Task: estimate the optPBE-vdW result for $\mathrm{Ag_{Cd}}$ in a sheet of cadmium diiodide (CdI$_2$) (substituted fraction x = 1/16).
Answer: total magnetization of the cell 1 μB and largest on-site spin moment 0.164 μB

Task: estimate the HSE06 hybrid DFT result for $\mathrm{N_{O}}$ (site 3 of 3) in Y$_2$ZrO$_5$ (C2/c) (substituted fraction x = 1/20).
Answer: unit-cell parameter a 11.71 Å, cell length b 5.546 Å, lattice constant c 7.700 Å, avg. dopant–NN distance (4 neighbors) 2.328 Å and relative change in volume per atom 0.787 %

Q: What does r2SCAN meta-GGA give for $\mathrm{Sn_{i}}$ (q = 0) in TiSn$_3$S$_8$ (R-3m) (calculated in a cell of 24 atoms) (remark: doubtful: the moment doesn't fit the electron count, so bands are partly filled on this k-mesh)?
A: The computed E$_{gap}$ (HOMO-LUMO) is 0.000 eV.

Q: What does HSE03 give for the (010) surface of InAl2As3 (Cc) (18.5 Å film)?
A: The computed band gap E$_g$ is 1.53 eV.

Q: What does r2SCAN meta-GGA give for Nb substituting for Mo in VMoSb4 (Cm) (1 in 6)?
A: The substitution energy E$_{sub}$ is -0.94 eV.

Task: estimate the DFT (PBEsol) result for YAgIn (P-62m).
Answer: formation energy per atom -0.50 eV atom⁻¹

Q: What does r2SCAN+D3(BJ) give for $\mathrm{In_{Zn}}$ (4-fold site) in Y$_2$AgZn$_3$Ga$_4$ (P-4m2) (substituted fraction x = 1/12)?
A: The substitution energy E$_{sub}$ is -0.01 eV.

Q: What does r2SCAN meta-GGA give for BaCuCrTe$_3$ (P2$_1$/m)?
A: The unit-cell parameter a is 8.756 Å, the cell length b is 4.260 Å and the lattice constant c is 9.645 Å.

Q: What does DFT-LDA give for ZrNiBi (F-43m) (remark: doubtful: it includes the strain energy of another functional's geometry)?
A: The formation energy per atom is -0.40 eV atom⁻¹.

Task: estimate the r2SCAN meta-GGA result for a two-dimensional (2D) nanosheet of ordered ZrSe$_{0.5}$Te$_{1.5}$.
Answer: ionization energy 5.02 eV

Q: What does PET-OMAD-S (machine-learned potential) give for $\mathrm{P_{As}}$ in Si$_3$As$_4$ (P-43m) (substituted fraction x = 1/16)?
A: The substitution energy E$_{sub}$ is -0.16 eV.

Task: estimate the r2SCAN meta-GGA result for a (100)-oriented Hf$_5$N$_4$ surface (I4/m) (7.1 Å thin film).
Answer: mean nearest-neighbour distance 2.134 Å, distance between the top and bottom atomic planes of the slab 6.331 Å and shortest nearest-neighbor distance 2.067 Å

Task: estimate the HISS result for MgCd4Se2Te3 (Cm).
Answer: electron effective mass 0.14 m0

Task: estimate the WC result for $\mathrm{As_{i}}$ (q = 0) in GaAl$_5$As$_6$ (P2) (24-atom supercell, referenced to the pure elements) (remark: doubtful: it includes the strain energy of another functional's geometry).
Answer: E$_{form}$ 3.62 eV

Q: What does DFT (PBEsol) give for Rb2TeBr6 (I4/m)?
A: The V/N is 34.3 Å³/atom.

Task: estimate the r2SCAN+D3(BJ) result for $\mathrm{Ge_{Pt}}$ in Pt$_3$In$_2$ (P6$_3$/mmc) (substituted fraction x = 1/24) (remark: doubtful: it includes the strain energy of another functional's geometry).
Answer: substitution energy E$_{sub}$ 1.45 eV